Computed values

PtCl2(CO)2 adsorbed on Si-terminated PtSi(011) (b < a < c) precovered with 5.7 Cl nm⁻², slab cell with a surface area of 1.58 nm² by rev-vdW-DF2 -> intramolecular Pt–C bond length of the adsorbed species 1.89 Å, intramolecular C–O bond length of the adsorbed species 1.14 Å, intramolecular Pt–Cl bond length of the adsorbed species 2.30 Å